Calculated properties

## amorphous InGaZnO4, In atom (neighbours O at 2.04, 2.09, 2.09 and 2.60 Å; nearest metal Ga at 3.20 Å; 1.72 Å from the defect) at an O vacancy (charge +1; the missing O was bonded to 2 In and 1 Ga; nearest metals In at 1.7 Å, Ga at 1.9 Å, In at 2.3 Å, Ga at 3.7 Å and Ga at 3.7 Å)
HSE06 on r2SCAN geometries results
remark: a learned potential made the glass; this form is never the stable one in HSE06
l = 0 component of the spin population in the atom's PAW augmentation sphere: 0.041 electrons
spin-up minus spin-down p occupancy of the atom's PAW sphere: 0.055 electrons
net spin of d character in the atom's projector augmented-wave sphere: 0.013 electrons